1. reaction Al(CH3CH(CH2)CH3)2(Me-amd)* → Al(CH3CH(CH2)CH3)2* + Me-amd* on Al-terminated Ni2Al3(10-11), Me-amd: N,N'-dimethylacetamidinate: optB88-vdW//rev-vdW-DF2 (remark: this method puts whole depositions too far uphill) reaction energy E$_{rxn}$, non-interacting separate adsorbates -0.19 eV
2. zinc blende GaAs, sulfur-vacancy pair (S$_{As}$–Vac$_{Ga}$), charge 0, spin 1, about Cs symmetry, nucleus: As with 4 Ga at 2.45 to 2.48 Å, 4.11 Å from the atom with the most spin, mean of 2 alike: r2SCAN on HSE06 geometries (remark: the ground state is unsure; the isotropic part lacks core polarization; in a test radical the isotropic part was over 25% off the all-electron value) ⁷⁵As isotropic hyperfine coupling constant a$_{iso}$ 15.5 MHz, axial component T of the As-75 hyperfine tensor (A∥ = a$_{iso}$ + 2T) 8.26 MHz
3. reaction of the HF$_2$⁻ anion with Sc(OH)$_2$(H$_2$O)–OSc(OH)$_2$(H$_2$O) (model compound for Sc$_2$O$_3$) that cleaves the Sc–O linkage in water, 3 further explicit waters, etchant at 1 mol/L, a path on which the metal first binds the new group: ωB97M-V/SMD//B3LYP-D4 (remark: this method missed its lab check; includes the metal's uptake of water; the metal may hold too few waters; forms with a further bridge, which can be much lower, were left out) ΔG of the product complex vs. separated reactants (25 °C) -122.7 kJ mol⁻¹
4. O(2×2)/Ru(0001) surface with hcp-site O at 1/4 ML coverage, surface Ru atom (bonded to 9 Ru, and to Si of the adsorbate; 1.2 Å below the adsorbate-free surface's top heavy atom) beside intact adsorbed SiF2, coverage 0.99 per nm²: PBEsol ΔSCF on r2SCAN+rVV10 geometries (remark: its lab check passed, but had no case like this; a bond of the surface opens) E$_B$(Ru 3d5/2) (E$_F$ = 0, calibrated to one experimental line) 279.70 eV, ruthenium 3d5/2 core-electron binding energy shift (ΔCEBE) from the same level in the substrate -0.29 eV
5. an As vacancy near the interface of Al2O3 on As-terminated In0.5Ga0.5As(001), 9.7 Å into the In0.5Ga0.5As from interface 1, the upper As-terminated (001) face of In0.5Ga0.5As against Al2O3, at a site bonded to 2 Ga + 2 In: DFT-r2SCAN (remark: one site in one model; shallow levels aren't counted) thermodynamically stable charge state for all Fermi levels in the In$_{0.5}$Ga$_{0.5}$As gap 1 e
6. amorphous HfO$_2$ surface at a coverage of 6.7 F atoms per nm², F atom (bonded to 4 Hf of the surface) of reacted NF3 (split into NO (with O from the slab, with no bond to the surface) and 3 × F (on Hf)), coverage 0.84 per nm²: r2SCAN on r2SCAN+rVV10 geometries (remark: one small patch, and a learned potential made the glass; the surface is metastable, as it has a lower form; other products may be lower) Bader effective charge of fluorine in the ground state -0.80 e, final-state Bader charge of F, including the core-hole charge -0.05 e, core-hole-induced increase in the adsorbate's Bader electron count (overestimates CT) 0.26
7. baddeleyite (ZrO$_2$), technetium substituting for zirconium, net spin 1 μB at charge -2 and 2 μB at charge -3: DD-r2SCAN (remark: the spin is unsure; one charge is never the lowest (negative U)) ΔQ in the one-dimensional configuration coordinate diagram (-2/-3) 9.42 amu^½ Å, largest atom displacement on changing charge state, -2/-3 0.89 Å
8. wurtzite ZnO(10-10) fluorinated to 11.9 F/nm², O atom (bonded to H and C; donating an H bond to O) of intact adsorbed hexafluoroacetylacetone (enol), coverage 0.75 per nm²: r2SCAN on r2SCAN+rVV10 geometries (remark: the surface is metastable, as it has a lower form; at best metastable, as a reacted form is lower; a bond of the surface opens) Bader effective charge of oxygen in the ground state -1.20 e